First-principles data

Formula & Symmetry & Functional & Mean atomic volume [Å^3/atom] \\
\hline
BiCsO$_2$ & #99 & MACE-MPA-0 (machine-learned potential) & 25 \\